Calculated properties

We ran PBEsol (partly with r2SCAN force constants) + T-matrix and Boltzmann transport on silicon substituting for aluminum in zinc blende aluminium arsenide (charge state +1, free-carrier scattering neglected, defect concentration 1 × 10²⁰ cm⁻³) (remark: the same calculation in r2SCAN missed its lab check on dopants that give free carriers; the defect's scattering is probably a little low) and found that its mean phonon-defect scattering rate from the force-constant change alone (0.5 THz) is 0.0023 ns⁻¹, its mean phonon-defect scattering rate from the force-constant change alone (1 THz) is 0.046 ns⁻¹, its mean phonon-defect scattering rate from the force-constant change alone (1.5 THz) is 0.37 ns⁻¹, its mean phonon-defect scattering rate from the force-constant change alone (2 THz) is 3.7 ns⁻¹, its mean phonon-defect scattering rate from the force-constant change alone (3 THz) is 28 ns⁻¹ and its mean phonon-defect scattering rate from the force-constant change alone (4 THz) is 43 ns⁻¹.

When a substitutional manganese atom in carbon in Fd-3m (charge state -1, free-carrier scattering neglected, defect concentration 1 × 10²⁰ cm⁻³) is calculated with HSE06 (partly with r2SCAN force constants) + T-matrix and Boltzmann transport (remark: the same calculation in r2SCAN missed its lab check on dopants that give free carriers; from a small supercell, whose images affect the defect strongly), the mean phonon-defect scattering rate from the force-constant change alone (4 THz) is 0.20 ns⁻¹, the mean phonon-defect scattering rate from the force-constant change alone (6 THz) is 1.0 ns⁻¹, the mean phonon-defect scattering rate from the force-constant change alone (8 THz) is 3.5 ns⁻¹, the mean phonon-defect scattering rate from the force-constant change alone (12 THz) is 26 ns⁻¹, the mean phonon-defect scattering rate from the force-constant change alone (16 THz) is 210 ns⁻¹ and the mean phonon-defect scattering rate from the force-constant change alone (24 THz) is 100 ns⁻¹.

When cerium substituting for magnesium in rock salt magnesium monoxide (charge state +2, free-carrier scattering neglected, defect concentration 1 × 10²⁰ cm⁻³) is calculated with r2SCAN + T-matrix and Boltzmann transport (remark: this method missed its lab check on dopants that give free carriers; the defect's scattering is probably a little low), the mean phonon-defect scattering rate from the force-constant change alone (2 THz) is 0.33 ns⁻¹, the mean phonon-defect scattering rate from the force-constant change alone (3 THz) is 2.1 ns⁻¹, the mean phonon-defect scattering rate from the force-constant change alone (4 THz) is 7.4 ns⁻¹, the mean phonon-defect scattering rate from the force-constant change alone (6 THz) is 62 ns⁻¹, the mean phonon-defect scattering rate from the force-constant change alone (8 THz) is 160 ns⁻¹ and the mean phonon-defect scattering rate from the force-constant change alone (12 THz) is 230 ns⁻¹.

When a lithium interstitial defect in zinc blende Ge0.5Si0.5 (ordered cell, defect charge +1, defect density 1e20 cm⁻³, scattering by free carriers not included) is calculated with PBEsol (partly with r2SCAN force constants) + T-matrix and Boltzmann transport (remark: the same calculation in r2SCAN missed its lab check on dopants that give free carriers; the real, disordered material conducts heat much less well), the mean phonon-defect scattering rate from the force-constant change alone (0.5 THz) is 0.0011 ns⁻¹, the mean phonon-defect scattering rate from the force-constant change alone (1 THz) is 0.020 ns⁻¹, the mean phonon-defect scattering rate from the force-constant change alone (1.5 THz) is 0.14 ns⁻¹, the mean phonon-defect scattering rate from the force-constant change alone (2 THz) is 1.1 ns⁻¹, the mean phonon-defect scattering rate from the force-constant change alone (3 THz) is 28 ns⁻¹ and the mean phonon-defect scattering rate from the force-constant change alone (4 THz) is 31 ns⁻¹.

When zinc substituting for carbon in 4H-carborundum in P63mc (4H host, 1 × 10^20 cm^-3 spin-1/2 defects of charge -1 on hexagonal carbon sites, scattering by free electrons and holes omitted) is calculated with HSE06 (partly with r2SCAN force constants) + T-matrix and Boltzmann transport (remark: the same calculation in r2SCAN missed its lab check on dopants that give free carriers; the defect's scattering is probably a little low; leaves out scattering by the defect's spin or reorientation; rough, as its electronic state depends on the k-points), the mean phonon-defect scattering rate from the force-constant change alone (2 THz) is 7.9 ns⁻¹, the mean phonon-defect scattering rate from the force-constant change alone (3 THz) is 140 ns⁻¹, the mean phonon-defect scattering rate from the force-constant change alone (4 THz) is 300 ns⁻¹, the mean phonon-defect scattering rate from the force-constant change alone (6 THz) is 180 ns⁻¹, the mean phonon-defect scattering rate from the force-constant change alone (8 THz) is 240 ns⁻¹ and the mean phonon-defect scattering rate from the force-constant change alone (12 THz) is 150 ns⁻¹.

We ran PBEsol (partly with r2SCAN force constants) + T-matrix and Boltzmann transport on Fe on Ga's site in ZnInGaO4 in R3m (ordered model, charge +1, 4 unpaired electrons, no free-carrier scattering, 1e20 defects/cm³) (remark: the same calculation in r2SCAN missed its lab check on dopants that give free carriers; the defect's scattering is probably a little low; leaves out scattering by the defect's spin or reorientation; the change in the bonds probably reaches beyond the atoms calculated; the real, disordered material conducts heat much less well) and found that its mean phonon-defect scattering rate from the force-constant change alone (0.5 THz) is 0.0048 ns⁻¹, its mean phonon-defect scattering rate from the force-constant change alone (1 THz) is 0.061 ns⁻¹, its mean phonon-defect scattering rate from the force-constant change alone (1.5 THz) is 0.27 ns⁻¹, its mean phonon-defect scattering rate from the force-constant change alone (2 THz) is 0.88 ns⁻¹, its mean phonon-defect scattering rate from the force-constant change alone (3 THz) is 12 ns⁻¹ and its mean phonon-defect scattering rate from the force-constant change alone (4 THz) is 17 ns⁻¹.

When a substitutional germanium atom in c-elemental silicon (electrically neutral, 1x10^20 defects/cc) is calculated with HSE06 (partly with r2SCAN force constants) + T-matrix and Boltzmann transport (remark: the same calculation in r2SCAN missed its lab check), the mean phonon-defect scattering rate from the force-constant change alone (1 THz) is 0.00022 ns⁻¹, the mean phonon-defect scattering rate from the force-constant change alone (1.5 THz) is 0.0013 ns⁻¹, the mean phonon-defect scattering rate from the force-constant change alone (2 THz) is 0.0052 ns⁻¹, the mean phonon-defect scattering rate from the force-constant change alone (3 THz) is 0.062 ns⁻¹, the mean phonon-defect scattering rate from the force-constant change alone (4 THz) is 0.93 ns⁻¹ and the mean phonon-defect scattering rate from the force-constant change alone (6 THz) is 1.4 ns⁻¹.

We ran HSE06 (partly with r2SCAN force constants) + T-matrix and Boltzmann transport on molybdenum substituting for gallium in 3C-gallium monophosphide (q = +1, S = 2/2, without phonon–carrier scattering, n_def = 1×10²⁰ cm⁻³) (remark: the same calculation in r2SCAN missed its lab check on dopants that give free carriers; the defect's scattering is probably a little low; leaves out scattering by the defect's spin or reorientation; from a small supercell, whose images affect the defect strongly) and found that its mean phonon-defect scattering rate from the force-constant change alone (0.5 THz) is 0.0062 ns⁻¹, its mean phonon-defect scattering rate from the force-constant change alone (1 THz) is 0.11 ns⁻¹, its mean phonon-defect scattering rate from the force-constant change alone (1.5 THz) is 0.73 ns⁻¹, its mean phonon-defect scattering rate from the force-constant change alone (2 THz) is 3.0 ns⁻¹ and its mean phonon-defect scattering rate from the force-constant change alone (3 THz) is 26 ns⁻¹.

We ran HSE06 (partly with r2SCAN force constants) + T-matrix and Boltzmann transport on Cl on O's site in wurtzite BeO in P63mc (charge +1, no free-carrier scattering, 1e20 defects/cm³) (remark: the same calculation in r2SCAN missed its lab check on dopants that give free carriers; the defect's scattering is probably a little low) and found that its mean phonon-defect scattering rate from the force-constant change alone (3 THz) is 0.16 ns⁻¹, its mean phonon-defect scattering rate from the force-constant change alone (4 THz) is 0.55 ns⁻¹, its mean phonon-defect scattering rate from the force-constant change alone (6 THz) is 3.5 ns⁻¹, its mean phonon-defect scattering rate from the force-constant change alone (8 THz) is 22 ns⁻¹, its mean phonon-defect scattering rate from the force-constant change alone (12 THz) is 62 ns⁻¹ and its mean phonon-defect scattering rate from the force-constant change alone (16 THz) is 63 ns⁻¹.

When carbon substituting for oxygen in wurtzite zinc monoxide in P63mc (charge state 0, 2 unpaired spins, defect concentration 1e20 cm⁻³) is calculated with PBEsol (partly with r2SCAN force constants) + T-matrix and Boltzmann transport (remark: the same calculation in r2SCAN missed its lab check; leaves out scattering by the defect's spin or reorientation; the change in the bonds probably reaches beyond the atoms calculated; from a small supercell, whose images affect the defect strongly; the longest shear waves are probably too slow), the mean phonon-defect scattering rate from the force-constant change alone (0.5 THz) is 0.075 ns⁻¹ and the mean phonon-defect scattering rate from the force-constant change alone (1 THz) is 0.92 ns⁻¹.

When magnesium substituting for hafnium in monoclinic hafnium dioxide in P21/c (charge state -2, free-carrier scattering neglected, defect concentration 1 × 10²⁰ cm⁻³) is calculated with r2SCAN + T-matrix and Boltzmann transport (remark: this method missed its lab check on dopants that give free carriers; the defect's scattering is probably a little low; the host's anharmonic force constants fit less well than usual), the mean phonon-defect scattering rate from the force-constant change alone (1.5 THz) is 8.2 ns⁻¹, the mean phonon-defect scattering rate from the force-constant change alone (2 THz) is 76 ns⁻¹, the mean phonon-defect scattering rate from the force-constant change alone (3 THz) is 83 ns⁻¹, the mean phonon-defect scattering rate from the force-constant change alone (4 THz) is 62 ns⁻¹, the mean phonon-defect scattering rate from the force-constant change alone (6 THz) is 79 ns⁻¹ and the mean phonon-defect scattering rate from the force-constant change alone (8 THz) is 73 ns⁻¹.

We ran HSE06 (partly with r2SCAN force constants) + T-matrix and Boltzmann transport on a hydrogen interstitial defect in wurtzite aluminium nitride in P63mc (charge state -1, free-carrier scattering neglected, defect concentration 1 × 10²⁰ cm⁻³) (remark: the same calculation in r2SCAN missed its lab check on dopants that give free carriers; the defect's scattering is probably a little low) and found that its mean phonon-defect scattering rate from the force-constant change alone (2 THz) is 0.17 ns⁻¹, its mean phonon-defect scattering rate from the force-constant change alone (3 THz) is 0.78 ns⁻¹, its mean phonon-defect scattering rate from the force-constant change alone (4 THz) is 2.2 ns⁻¹, its mean phonon-defect scattering rate from the force-constant change alone (6 THz) is 9.6 ns⁻¹, its mean phonon-defect scattering rate from the force-constant change alone (8 THz) is 45 ns⁻¹ and its mean phonon-defect scattering rate from the force-constant change alone (12 THz) is 36 ns⁻¹.

When C on O's site in beta-Ga2O3 in C2/m (threefold (two tetrahedral Ga neighbors) O site, neutral, C relaxed off the site, 1e20 defects/cm³) is calculated with PBEsol (partly with r2SCAN force constants) + T-matrix and Boltzmann transport (remark: the same calculation in r2SCAN missed its lab check), the mean phonon-defect scattering rate from the force-constant change alone (1.5 THz) is 1.3 ns⁻¹, the mean phonon-defect scattering rate from the force-constant change alone (2 THz) is 7.1 ns⁻¹, the mean phonon-defect scattering rate from the force-constant change alone (3 THz) is 21 ns⁻¹, the mean phonon-defect scattering rate from the force-constant change alone (4 THz) is 73 ns⁻¹ and the mean phonon-defect scattering rate from the force-constant change alone (6 THz) is 89 ns⁻¹.

When niobium substituting for aluminum in α-aluminium oxide (charge state +2, free-carrier scattering neglected, defect concentration 1 × 10²⁰ cm⁻³) is calculated with r2SCAN + T-matrix and Boltzmann transport (remark: this method missed its lab check on dopants that give free carriers; the defect's scattering is probably a little low), the mean phonon-defect scattering rate from the force-constant change alone (2 THz) is 0.52 ns⁻¹, the mean phonon-defect scattering rate from the force-constant change alone (3 THz) is 3.0 ns⁻¹, the mean phonon-defect scattering rate from the force-constant change alone (4 THz) is 11 ns⁻¹, the mean phonon-defect scattering rate from the force-constant change alone (6 THz) is 160 ns⁻¹, the mean phonon-defect scattering rate from the force-constant change alone (8 THz) is 150 ns⁻¹ and the mean phonon-defect scattering rate from the force-constant change alone (12 THz) is 170 ns⁻¹.

We ran PBEsol (partly with r2SCAN force constants) + T-matrix and Boltzmann transport on sulfur substituting for phosphorus in zinc blende boron monophosphide (charge state +1, free-carrier scattering neglected, defect concentration 1 × 10²⁰ cm⁻³) (remark: the same calculation in r2SCAN missed its lab check on dopants that give free carriers) and found that its mean phonon-defect scattering rate from the force-constant change alone (1.5 THz) is 0.0017 ns⁻¹, its mean phonon-defect scattering rate from the force-constant change alone (2 THz) is 0.0054 ns⁻¹, its mean phonon-defect scattering rate from the force-constant change alone (3 THz) is 0.027 ns⁻¹, its mean phonon-defect scattering rate from the force-constant change alone (4 THz) is 0.084 ns⁻¹, its mean phonon-defect scattering rate from the force-constant change alone (6 THz) is 0.64 ns⁻¹ and its mean phonon-defect scattering rate from the force-constant change alone (8 THz) is 2.6 ns⁻¹.

When hydrogen substituting for nitrogen in alpha-gallium mononitride (1×10²⁰ cm⁻³ neutral defects, hydrogen relaxed off-site into a vacancy–interstitial-like configuration) is calculated with r2SCAN + T-matrix and Boltzmann transport (remark: this method missed its lab check), the mean phonon-defect scattering rate from the force-constant change alone (1 THz) is 0.60 ns⁻¹, the mean phonon-defect scattering rate from the force-constant change alone (1.5 THz) is 4.4 ns⁻¹, the mean phonon-defect scattering rate from the force-constant change alone (2 THz) is 29 ns⁻¹, the mean phonon-defect scattering rate from the force-constant change alone (3 THz) is 100 ns⁻¹, the mean phonon-defect scattering rate from the force-constant change alone (4 THz) is 77 ns⁻¹ and the mean phonon-defect scattering rate from the force-constant change alone (6 THz) is 71 ns⁻¹.